Computed values

1. Al1 In2 Lu1 S4 Se2 (#1): r²SCAN+SOC mixing enthalpy with respect to R3 In₂LuAlS₆ and R3 In₂LuAlSe₆ 8.779 meV/atom